Simulation summary

formula & symmetry & case & theory & remark & result \\
\hline
SiO2 layer on the 4H-SiC(1-100) surface & - & Si atom (bonded to 4 C at 1.88 to 1.89 Å; 6.4 Å into the 4H-SiC from the interface) in a stack & PBEsol ΔSCF on HSE06 geometries & atoms' shifts narrowly missed their lab check; one small model of the interface; the frozen core made Si's shifts 12% too large in test molecules & EB − ⟨EB⟩ for Si 2p (average taken inside the 4H-SiC) 0.00 eV; Si 2p binding energy shift due to initial-state effects, relative to the average inside the 4H-SiC 0.00 eV; ΔBE(Si 2p) from final-state screening (vs. 4H-SiC interior average) 0.00 eV \\
monoclinic HfO2 & - & Fe interstitial, charge 0, spin 1, about C1 symmetry, nucleus: O with 1 Fe at 2.02 Å and 3 Hf at 2.11 to 2.17 Å, 2.02 Å from the atom with the most spin & DD-PBE0 on HSE06 geometries & - & a_iso(¹⁷O) -10.8 MHz; A_dip(¹⁷O) (A∥ = A_iso + 2A_dip) -3.25 MHz; ¹⁷O nuclear quadrupole coupling e²Qq/h -1.66 MHz; Voronoi spin population of the atom 0.024 electrons \\
the gas-phase dissociation GeMeI3⁺ (rearranged) → GeI3 + CH3⁺ & - & - & ωB97M-V//ωB97X-D3(BJ) & not checked against measurements & dissociation energy at 0 K 3.75 eV \\
the aqueous equilibrium [TaCl(OH)4(H2O)] ⇌ [TaOCl(OH)3(H2O)]⁻ + H⁺ & - & - & r2SCAN-D4/SMD//B3LYP-D4 with 12 explicit outer waters & the same calculation in ωB97M-V/SMD missed its lab check; the method's mean absolute error on like measurements is 2.6 log units & ionisation constant pKa at 25 °C 2.9 \\
RuAl & Pm-3m & (5 5 -1) free surface, vicinal of (110), no reconstruction, lowest-energy step termination at mid-range μ in PBEsol, lowest CN = 7 (Al), Al step excess of +0.5 atoms per period over bulk and terrace contributions & RPBE on rescaled PBEsol geometries & not checked against measurements & surface energy γ (chemical potentials midway between the pure elements' limits) 2.1 J m-2 \\
Ru(cyclo[C(CHCH3)CHCHCHCHCH])/Ru(0001) & - & - & rev-vdW-DF2 & - & total net Bader charge summed over the adsorbate atoms -0.44 e; adsorbate-induced work function change, one adsorbate per 1.02 nm² -1.43 eV; upper end of the adsorbate's harmonic vibrational spectrum 3078 1/cm \\
In dangling bond (back-bonded to two P and one O) near the Al2O3/In-terminated InP(001) interface & - & 0.4 Å into the InP from interface 2, the lower cation-terminated (001) face of InP against Al2O3, total charge 0, reaction: In-H → bare In + H in a nearby bond & HSE & one path at one site in one model; the bonds that change differ from those named; the products have a lower arrangement; not checked against measurements & reverse energy barrier 0.88 eV; reaction energy ΔEr (EFS − EIS) 0.33 eV \\
free-standing (111) slab of polar orthorhombic (Pca21) Hf0.5Zr0.5O2 with 5 cation layers & - & [001] polar axis, Hf and Zr on alternating atomic planes, H2O adsorbed on both surfaces at 2 per 45 Å² each & r2SCAN on r2SCAN+rVV10 geometries & not checked against measurements; sensitive to the arrangement of H & vacuum level step across the film (positive-polarization side minus negative-polarization side) -1.44 eV \\
clean Ge(001)-(2×1) under −3.0% biaxial strain & - & neutral C atom on Ge's site, lateral cell area of 1.20 nm² & r2SCAN+rVV10 & - & mean length of the C atom's bonds to the host (in the ninth atomic layer) 2.07 Å \\
InGaZnO4 with an amorphous structure & - & Zn atom (neighbours O at 1.92, 1.96 and 1.99 Å; H at 2.11 Å; nearest metal In at 2.79 Å; 2.11 Å from the defect) at an O vacancy holding one H (charge 0; as H on metal; the missing O was bonded to 1 In and 3 Zn; nearest metals In at 1.6 Å, Zn at 2.2 Å, Zn at 2.3 Å, Zn at 3.0 Å and In at 3.2 Å) & HSE06 on r2SCAN geometries & not checked against measurements; a learned potential made the glass; it may ionize in a larger cell; the isotropic part lacks core polarization; this form is never the stable one in HSE06 & isotropic ⁶⁷Zn hyperfine coupling constant 133 MHz; principal value of A(⁶⁷Zn) with the smallest magnitude 124 MHz; principal ⁶⁷Zn hyperfine coupling constant of intermediate magnitude 128 MHz; largest-magnitude principal value of the ⁶⁷Zn hyperfine tensor 146 MHz \\
amorphous 1:2:1 indium-gallium-zinc oxide & - & In atom (neighbours O at 2.07, 2.08, 2.12, 2.14 and 2.18 Å; nearest metal Zn at 2.87 Å; 5.19 Å from the defect) at an O vacancy holding one H (charge 0; as H on metal; the missing O was bonded to 1 In and 2 Ga; nearest metals Ga at 1.9 Å, In at 2.6 Å, Ga at 2.7 Å, In at 3.0 Å and In at 3.6 Å) & HSE06 on r2SCAN geometries & a learned potential made the glass; this form is never the stable one in HSE06 & Ns↑ − Ns↓ in the atom's PAW sphere 0.002 electrons; p-orbital spin population in the atom's PAW sphere 0.002 electrons; nd↑ − nd↓ in the atom's PAW sphere 0.002 electrons \\
3C-SiC (space group F-43m) doped with 3.0×10²¹ cm⁻³ B occupying 6.25% of the Si sites & - & neutral dopants in a periodic supercell, undoped r2SCAN lattice parameters, without SOC & LAK on r2SCAN geometries & the same calculation in HSE06 missed its lab check & calculated bandgap shift upon doping, measured between the host-like band edges -0.004 eV \\
bare Cu(111) surface & - & ordered monolayer of the carboxylic acid C19H38O2 (R-COOH → RCOO* + ½ H2, R = octadecyl), 4.55 × 10¹⁴ molecules/cm², 1 per cell & optB88-vdW on rev-vdW-DF2 geometries & not checked against measurements & reaction energy per molecule relative to the uncoated surface and gas-phase molecules (negative = favorable) -2.81 eV \\
gas-phase reaction BCl → B + Cl & - & - & r2SCAN-D4//PBE0-D3(BJ) & not checked against measurements & enthalpy of bond dissociation at 298 K 511.6 kJ/mol \\
diamond cubic Si & Fd-3m & defect pair of the Fe interstitial and Ge at a substitutional site, charge +1, spin 3/2, about Cs symmetry, nucleus: Si with 4 Si at 2.33 to 2.35 Å, 4.8 Å from the atom with the most spin & r2SCAN on HSE06 geometries & the isotropic part lacks core polarization & A_iso(²⁹Si) -6.43 MHz; ²⁹Si anisotropic hyperfine parameter b (with A∥ = a + 2b) -1.75 MHz \\
Ge & Fd-3m & interstitial Na at the extrinsic stacking fault on (111), charge +1, relative to its lowest site in the bulk & r2SCAN (VASP) & not checked against measurements & site energy at 0.4 Å from the fault center with 4 Ge neighbors -0.034 eV; site energy at 3.3 Å from the fault center with 6 Ge neighbors -0.542 eV; site energy at 6.2 Å from the fault center with 4 Ge neighbors -0.021 eV; site energy at 10.3 Å from the fault center with 4 Ge neighbors 0.001 eV \\